We ran LAK on r²SCAN geometries on a Zn atom (bonded to 4 O at 1.94 to 2.21 Å) in In-Zn-O in the amorphous phase (In:Zn at. ratio 1:5) (quenched, defect-free, sample ID 4) (remark: such values missed their lab check; a learned potential made the glass; the sign means little, as η is near 1) and found that its ⁶⁷Zn C_Q is 14.2 MHz.

When a Zn atom (bonded to 4 O; 3.74 Å from the defect) at interstitial H (charge -1; as H on metal; nearest metals Zn at 1.7 Å, Ga at 1.7 Å, Zn at 2.7 Å, Zn at 3.0 Å and Zn at 3.1 Å) in Ga-Zn-O in the amorphous phase (Ga:Zn at. ratio 1:2) is calculated with HSE06 on r²SCAN geometries (remark: such values missed their lab check; a learned potential made the glass; usually not the lowest form at this charge), the ⁶⁷Zn C_Q is 32.4 MHz.

When a Zn atom (bonded to 4 O at 1.98 to 2.04 Å) (the lower in coupling of 2 such) in Ga-Zn-O in the amorphous phase (Ga:Zn at. ratio 1:5) (quenched, defect-free, sample ID 6) is calculated with r²SCAN with semicore states (remark: such values missed their lab check; a learned potential made the glass), the ⁶⁷Zn C_Q is 23.4 MHz.

We ran r²SCAN on a Zn atom (bonded to 5 O; to 4 O without the defect; 3.98 Å from the defect) at an O vacancy (charge +2; the missing O was bonded to 4 Zn; nearest metals Zn at 1.9 Å, Zn at 2.0 Å, Zn at 2.2 Å, Zn at 2.5 Å and Zn at 3.4 Å) in amorphous In-Ga-Zn oxide (In:Ga:Zn = 1:1:4) (remark: such values missed their lab check; a learned potential made the glass; includes a lasting rearrangement of the glass) and found that its ⁶⁷Zn C_Q is 14.1 MHz and its electric field gradient asymmetry parameter is 0.66.